Calculated properties

GGA-PBEsol run on Sc2SnSe4 in Fd-3m finished: elastic stiffness constant C44 = 6.90 GPa, Hill-averaged Poisson ratio = 0.442, longitudinal wave speed cL in a polycrystal = 3.655 km s⁻¹, transverse elastic wave velocity in the polycrystal = 1.182 km s⁻¹, Debye temperature (elastic) = 134.0 K
PET-OMat-S (machine-learned potential) run on RbKMg2As2 in #99 finished: elastic stiffness constant C44 = 11.98 GPa, Hill-averaged Poisson ratio = 0.221, longitudinal wave speed cL in a polycrystal = 3.787 km s⁻¹, transverse elastic wave velocity in the polycrystal = 2.266 km s⁻¹, Debye temperature (elastic) = 244.0 K
PET-OMAD-S (machine-learned potential) run on TaW2Mo5 in I4/mmm finished: elastic stiffness constant C44 = 84.32 GPa, Hill-averaged Poisson ratio = 0.333, longitudinal wave speed cL in a polycrystal = 5.340 km s⁻¹, transverse elastic wave velocity in the polycrystal = 2.674 km s⁻¹, Debye temperature (elastic) = 357.0 K
PET-OMat-S+D3(BJ) (machine-learned potential) run on KTaSe2 in #187 finished: elastic stiffness constant C44 = 42.73 GPa, Hill-averaged Poisson ratio = 0.236, longitudinal wave speed cL in a polycrystal = 4.309 km s⁻¹, transverse elastic wave velocity in the polycrystal = 2.532 km s⁻¹, Debye temperature (elastic) = 298.3 K
Stillinger-Weber (force field) run on Zn7S6Se in #160 finished: elastic stiffness constant C44 = 23.92 GPa, Hill-averaged Poisson ratio = 0.359, longitudinal wave speed cL in a polycrystal = 5.202 km s⁻¹, transverse elastic wave velocity in the polycrystal = 2.443 km s⁻¹, Debye temperature (elastic) = 300.4 K
PET-MAD-S 1.6 (machine-learned potential) run on HfZrVN3 in #187 finished: elastic stiffness constant C44 = 150.9 GPa, Hill-averaged Poisson ratio = 0.228, longitudinal wave speed cL in a polycrystal = 7.312 km s⁻¹, transverse elastic wave velocity in the polycrystal = 4.342 km s⁻¹, Debye temperature (elastic) = 650.5 K
MACE-MPA-0 (machine-learned potential) run on Cd5Zn3Se4Te4 in R3m finished: elastic stiffness constant C44 = 12.52 GPa, Hill-averaged Poisson ratio = 0.339, longitudinal wave speed cL in a polycrystal = 3.371 km s⁻¹, transverse elastic wave velocity in the polycrystal = 1.663 km s⁻¹, Debye temperature (elastic) = 177.1 K
PET-MAD-S 1.6+D3(BJ) (machine-learned potential) run on MgCdZn2Te4 in #121 finished: elastic stiffness constant C44 = 24.34 GPa, Hill-averaged Poisson ratio = 0.317, longitudinal wave speed cL in a polycrystal = 3.594 km s⁻¹, transverse elastic wave velocity in the polycrystal = 1.859 km s⁻¹, Debye temperature (elastic) = 197.8 K
PET-OMat-S (machine-learned potential) run on InB4P4Sb in I-4 finished: elastic stiffness constant C44 = 102.1 GPa, Hill-averaged Poisson ratio = 0.205, empirical-model Hv = 12.85 GPa, longitudinal wave speed cL in a polycrystal = 7.213 km s⁻¹, transverse elastic wave velocity in the polycrystal = 4.391 km s⁻¹, Debye temperature (elastic) = 583.1 K
GGA-PBEsol run on BeHg3S2Te2 in #160 finished: elastic stiffness constant C44 = 12.81 GPa, Hill-averaged Poisson ratio = 0.360, longitudinal wave speed cL in a polycrystal = 3.194 km s⁻¹, transverse elastic wave velocity in the polycrystal = 1.492 km s⁻¹, Debye temperature (elastic) = 167.6 K
MACE-MPA-0 (machine-learned potential) run on Sb3O4I in #123 finished: elastic stiffness constant C44 = 18.80 GPa, Hill-averaged Poisson ratio = 0.322, longitudinal wave speed cL in a polycrystal = 4.317 km s⁻¹, transverse elastic wave velocity in the polycrystal = 2.213 km s⁻¹, Debye temperature (elastic) = 281.2 K
SevenNet-l3i5 (machine-learned potential) run on Sr3BAsO3 in #194 finished: elastic stiffness constant C44 = 26.84 GPa, Hill-averaged Poisson ratio = 0.254, longitudinal wave speed cL in a polycrystal = 4.930 km s⁻¹, transverse elastic wave velocity in the polycrystal = 2.833 km s⁻¹, Debye temperature (elastic) = 344.4 K